We ran r²SCAN on interstitial Cr in wurtzite BeO (P63mc) (in the lowest form on its migration path) (remark: a rival form or path lies close; the supercell may bias an open shell's anisotropy; not checked against measurements) and found that its lowest diagonal component of the elastic dipole tensor in its principal axes, for charge state +3 and a Fermi level at the valence band edge (positive if it swells the crystal) is 17.7 eV, its intermediate principal value of the elastic dipole tensor (positive = expansive) for charge state +3, Fermi level at the VBM is 17.7 eV and its maximum eigenvalue of the elastic dipole tensor P_ij for q = +3 and E_F = E_VBM (positive = expansive) is 44.8 eV. We ran HSE06 on a vacancy–sodium defect pair (V(F)–Na(Ca)) in α-calcium fluoride (lowest formation energy configuration for each q) (remark: the supercell may bias an open shell's anisotropy; not checked against measurements) and found that its formation enthalpy change ΔH_f of the defect (q = -1, E_F = E_VBM) at -1.5% hydrostatic volumetric strain is 42 meV, its formation enthalpy change ΔH_f of the defect (q = -1, E_F = E_VBM) at +1.5% hydrostatic volumetric strain is -49 meV, its ΔE_f at -2% biaxial strain in the (001) plane, lowest-energy defect orientation, q = -1, E_F = E_VBM is -2 meV, its ΔE_f at +2% biaxial strain in the (001) plane, lowest-energy defect orientation, q = -1, E_F = E_VBM is -230 meV, its change in defect formation energy at -1% strain under uniaxial stress along [110] for charge state -1, most favorable orientation, Fermi level at the VBM is 3 meV and its change in defect formation energy at +1% strain under uniaxial stress along [110] for charge state -1, most favorable orientation, Fermi level at the VBM is -28 meV. When an O atom (bonded to 3 In and 1 Zn; 3.01 Å from the defect) at an O vacancy holding two H (charge 0; as two H on metals; the missing O was bonded to 3 In; nearest metals In at 1.8 Å, In at 2.3 Å, In at 2.4 Å, In at 3.1 Å and In at 3.3 Å) in non-crystalline In-Zn oxide of metal composition In:Zn = 5:1 is calculated with r²SCAN (remark: not checked against measurements; a learned potential made the glass; with the core hole its sign may differ), the initial-state contribution to the O 1s binding energy shift from the average over O atoms in the defect-free film is 0.35 eV and the O 1s BE shift (initial state only, same atom, defective minus pristine) is 0.32 eV. We ran HSE06 on a beryllium–arsenic defect pair (Be(Si)–As(Si)) in 4H-silicon carbide (P63mc, No. 186) (4H polytype, charge 0, spin 1/2, on the hexagonal site of Si and the quasi-cubic site of Si, about C1 symmetry, nucleus: As with 4 C at 1.89 to 1.94 Å, part of the defect, 4.51 Å from the atom with the most spin) (remark: the isotropic part lacks core polarization; in a test radical the isotropic part was over 25% off the all-electron value) and found that its arsenic-75 hyperfine tensor eigenvalue with the smallest absolute value is -0.89 MHz, its ⁷⁵As principal hyperfine coupling constant of intermediate magnitude is -0.90 MHz and its ⁷⁵As principal hyperfine coupling constant of largest magnitude is 3.05 MHz.